First-principles data

When a Ga atom (bonded to 5 O at 1.85 to 2.10 Å) in amorphous In-Ga-Zn oxide (In:Ga:Zn = 1:2:1) (defect-free, quenched sample 7) is calculated with HSE06 on r²SCAN geometries (remark: such values missed their lab check; a learned potential made the glass), the nuclear quadrupole coupling constant C_Q of ⁷¹Ga is -11.6 MHz. We ran DFT-r2SCAN on a Ga atom (bonded to 5 O; to 4 O without the defect; 2.34 Å from the defect) at interstitial H (charge +1; as a hydroxyl; nearest metals Ga at 2.3 Å, Ga at 2.6 Å, In at 2.8 Å, Zn at 2.9 Å and In at 3.0 Å) in amorphous InGaZnO4 generated with a cooling rate of 3 K/ps (remark: such values missed their lab check; a learned potential made the glass; includes a lasting rearrangement of the glass) and found that its nuclear quadrupole coupling constant C_Q of ⁷¹Ga is -18.5 MHz and its electric-field-gradient (EFG) asymmetry η is 0.59. When a Ga atom (bonded to 4 O; 3.64 Å from the defect) at an O vacancy (charge 0; the missing O was bonded to 2 Ga; nearest metals Ga at 1.4 Å, Ga at 1.6 Å, Ga at 2.7 Å, Ga at 3.6 Å and Ga at 3.6 Å) in amorphous Ga2O3 is calculated with DFT-r2SCAN (remark: such values missed their lab check; a learned potential made the glass), the nuclear quadrupole coupling constant C_Q of ⁷¹Ga is 20.6 MHz and the electric-field-gradient (EFG) asymmetry η is 0.76. We ran DFT-r2SCAN on a Ga atom (bonded to 4 O; 3.26 Å from the defect) at an O vacancy holding two H (charge 0; as two H on metals; the missing O was bonded to 3 Ga; nearest metals Ga at 1.9 Å, Ga at 2.3 Å, Ga at 2.4 Å, Ga at 2.9 Å and Ga at 3.0 Å) in amorphous In-Ga-O with In:Ga = 1:2 (remark: such values missed their lab check; a learned potential made the glass; the sign means little, as η is near 1) and found that its nuclear quadrupole coupling constant C_Q of ⁷¹Ga is 22.1 MHz and its electric-field-gradient (EFG) asymmetry η is 0.92. When a Ga atom (bonded to 5 O; 3.88 Å from the defect) at an O vacancy (charge 0; the missing O was bonded to 3 Ga; nearest metals Ga at 1.5 Å, Ga at 1.6 Å, Ga at 2.2 Å, Ga at 3.1 Å and Zn at 3.5 Å) in amorphous Ga-Zn oxide (Ga:Zn = 5:1) is calculated with DFT-r2SCAN (remark: such values missed their lab check; a learned potential made the glass), the nuclear quadrupole coupling constant C_Q of ⁷¹Ga is -18.6 MHz and the electric-field-gradient (EFG) asymmetry η is 0.49. When a Ga atom (bonded to 4 O; 3.28 Å from the defect) at an O vacancy holding one H (charge +1; as H on metal; the missing O was bonded to 2 Ga and 2 Zn; nearest metals Zn at 1.8 Å, Ga at 1.9 Å, Ga at 2.4 Å, Zn at 2.4 Å and Ga at 3.5 Å) in amorphous indium gallium zinc oxide with an atomic ratio of In:Ga:Zn = 1:3:6 is calculated with LAK on r²SCAN geometries (remark: such values missed their lab check; a learned potential made the glass), the nuclear quadrupole coupling constant C_Q of ⁷¹Ga is -17.8 MHz. When a Ga atom (bonded to 4 O; 3.70 Å from the defect) at an O vacancy (charge +2; the missing O was bonded to 1 In, 1 Ga and 2 Zn; nearest metals In at 2.2 Å, Zn at 2.3 Å, Ga at 2.5 Å, Zn at 2.6 Å and In at 3.6 Å) in amorphous In-Ga-Zn oxide (In:Ga:Zn = 3:2:1) is calculated with DFT-r2SCAN (remark: such values missed their lab check; a learned potential made the glass; includes a lasting rearrangement of the glass), the nuclear quadrupole coupling constant C_Q of ⁷¹Ga is 3.7 MHz and the electric-field-gradient (EFG) asymmetry η is 0.76. When a Ga atom (bonded to 4 O; 3.76 Å from the defect) at an O vacancy holding one H (charge +1; as H on metal; the missing O was bonded to 1 In and 2 Ga; nearest metals Ga at 1.7 Å, Ga at 1.8 Å, In at 2.6 Å, Ga at 3.3 Å and In at 3.7 Å) in amorphous In-Ga oxide (In:Ga = 1:5) is calculated with HSE06 on r²SCAN geometries (remark: such values missed their lab check; a learned potential made the glass), the nuclear quadrupole coupling constant C_Q of ⁷¹Ga is 16.5 MHz. When a Ga atom (bonded to 4 O; 3.09 Å from the defect) at an O vacancy with one H 2.1 Å away (charge -1; as H on metal; the missing O was bonded to 1 In, 1 Ga and 1 Zn; the metals nearest to the vacant site are Zn at 1.5 Å, Ga at 1.6 Å, In at 2.4 Å, Ga at 3.1 Å and Zn at 3.3 Å) in amorphous indium gallium zinc oxide with an atomic ratio of In:Ga:Zn = 1:3:2 is calculated with HSE06 on r²SCAN geometries (remark: such values missed their lab check; a learned potential made the glass; the structure isn't a minimum in HSE06; metals trap two of the electrons, and in HSE06 such forms are almost never as stable as charge +1), the nuclear quadrupole coupling constant C_Q of ⁷¹Ga is 16.5 MHz. We ran HSE06 on r²SCAN geometries on a Ga atom (bonded to 4 O at 1.81 to 1.87 Å) (the 4th highest in coupling of 4 such) in amorphous Ga-Zn-O with Ga:Zn = 2:1 (quenched structure 6, no defects) (remark: such values missed their lab check; a learned potential made the glass) and found that its nuclear quadrupole coupling constant C_Q of ⁷¹Ga is -15.4 MHz. When a Ga atom (bonded to 5 O; 3.97 Å from the defect) at interstitial H (charge -1; as a hydroxyl; nearest metals Zn at 2.4 Å, Ga at 2.5 Å, In at 2.6 Å, Zn at 2.7 Å and Zn at 2.7 Å) in amorphous indium gallium zinc oxide with an atomic ratio of In:Ga:Zn = 1:4:1 is calculated with DFT-r2SCAN (remark: such values missed their lab check; a learned potential made the glass; it may ionize in a larger cell; metals trap two of the electrons, and in HSE06 such forms are almost never as stable as charge +1), the nuclear quadrupole coupling constant C_Q of ⁷¹Ga is -7.4 MHz and the electric-field-gradient (EFG) asymmetry η is 0.68. When a Ga atom (bonded to 4 O at 1.82 to 1.90 Å) in amorphous In-Ga-Zn oxide (In:Ga:Zn = 2:3:1) (defect-free, quenched sample 5) is calculated with DFT-r2SCAN (remark: such values missed their lab check; a learned potential made the glass), the nuclear quadrupole coupling constant C_Q of ⁷¹Ga is 15.6 MHz and the electric-field-gradient (EFG) asymmetry η is 0.59. We ran LAK on r²SCAN geometries on a Ga atom (bonded to 4 O; 3.34 Å from the defect) at an O vacancy (charge +2; the missing O was bonded to 2 In and 1 Ga; nearest metals In at 1.4 Å, In at 2.5 Å, Zn at 2.9 Å, Ga at 3.0 Å and Zn at 3.3 Å) in amorphous indium gallium zinc oxide with an atomic ratio of In:Ga:Zn = 5:1:3 (remark: such values missed their lab check; a learned potential made the glass; includes a lasting rearrangement of the glass; the sign means little, as η is near 1) and found that its nuclear quadrupole coupling constant C_Q of ⁷¹Ga is -17.4 MHz. When a Ga atom (bonded to 4 O; 3.38 Å from the defect) at interstitial H (charge +1; as a hydroxyl; nearest metals In at 2.4 Å, In at 2.4 Å, In at 3.0 Å, Ga at 3.1 Å and Ga at 3.1 Å) in amorphous In-Ga-O with In:Ga = 2:1 is calculated with LAK on r²SCAN geometries (remark: such values missed their lab check; a learned potential made the glass), the nuclear quadrupole coupling constant C_Q of ⁷¹Ga is 15.3 MHz. We ran LAK on r²SCAN geometries on a Ga atom (bonded to 4 O; 3.91 Å from the defect) at an O vacancy holding one H (charge -1; as H on metal; the missing O was bonded to 4 In; nearest metals In at 2.0 Å, In at 2.1 Å, In at 2.3 Å, In at 2.4 Å and In at 3.8 Å) in amorphous In-Ga-O with In:Ga = 1:1 (remark: such values missed their lab check; a learned potential made the glass; it may ionize in a larger cell; metals trap two of the electrons, and in HSE06 such forms are almost never as stable as charge +1) and found that its nuclear quadrupole coupling constant C_Q of ⁷¹Ga is -9.3 MHz. We ran HSE06 on r²SCAN geometries on a Ga atom (bonded to 4 O at 1.85 to 1.92 Å) in amorphous In-Ga oxide (In:Ga = 3:1) (defect-free, quenched sample 7) (remark: such values missed their lab check; a learned potential made the glass) and found that its nuclear quadrupole coupling constant C_Q of ⁷¹Ga is 14.9 MHz.